Calculated properties

InSe3 (P1) by a photovoltaic cell's simulation (drift-diffusion, with HSE06's gap and AMSET on r2SCAN's bands) -> power conversion efficiency under 638 nm laser illumination 32.9 %, PV cell fill factor under monochromatic laser light at 638 nm 75 %, short-circuit current per unit incident power under 638 nm laser illumination 480 mA/W, open-circuit voltage under 638 nm laser illumination 0.92 V
BiGeTe3 (R-3), light: 638, lifetime: 1, gap: HSE06, bands: semilocal by a photovoltaic cell's simulation (drift-diffusion, with HSE06's gap and AMSET on r2SCAN's bands) -> power conversion efficiency under 638 nm laser illumination 1.16 %, open-circuit voltage under 638 nm laser illumination 0.06 V, short-circuit current per unit incident power under 638 nm laser illumination 515 mA/W, PV cell fill factor under monochromatic laser light at 638 nm 35 %
Ga3AlP4 (I-42m) by a photovoltaic cell's simulation (drift-diffusion, with HSE06's gap and AMSET on r2SCAN's bands) -> power conversion efficiency under 638 nm laser illumination 0.00 %
BaMg2P2 (P-3m1) by a photovoltaic cell's simulation (drift-diffusion, with HSE06's gap and AMSET on r2SCAN's bands) -> power conversion efficiency under 638 nm laser illumination 0.00 %